Computed values

[r2SCAN+U+rVV10] ordered K₀.₂₅Na₀.₇₅Ni₂CoO₄ (Cmmm): energy of formation = -1.3 eV/atom